Calculated properties

We ran HSE on tetragonal Hf$_3$Ni$_4$Sb$_4$ (001) in I$\bar{4}$2m, No. 121 (outermost layer a half-occupied layer of Ni, subsurface Sb, from the bulk band edges) and found that its electron affinity (EA) is 3.4 eV.
When tetragonal GaCrTeO$_6$ (100) in P4$_2$nm, No. 102 (outermost layer 3 O, subsurface GaCrTe, from the bulk band edges) is calculated with r2SCAN+U, the electron affinity (EA) is 5.7 eV.
When orthorhombic Sr$_5$Zr$_3$F$_{22}$ (010) in P2$_1$2$_1$2, No. 18 (outermost layer F (out of 4 F), subsurface SrZrF, 3 F (out of 4 F), 5 F, F, Sr$_3$Zr, F, 5 F, 4 F, SrZrF, SrZrF, 4 F and 5 F, from the bulk band edges) is calculated with HSE, the electron affinity (EA) is 2.4 eV.
When tetragonal Ba$_2$Mn$_2$OSe$_2$F$_2$ (103) in I4/mmm, No. 139 (outermost layer MnO, subsurface Se, from the bulk band edges) is calculated with r²SCAN, the electron affinity (EA) is 2.3 eV.